DFT results

Calculations on Ba2ScGaO5 (space group Imma) (at 600 K) with r2SCAN yield a force from third-order IFCs as % of that from second-order IFCs at classical thermal displacements of 24, a percentage contribution of four-phonon processes to the scattering of heat-carrying phonons of 22 and a tunnelling contribution as a percentage of thermal conductivity of 33.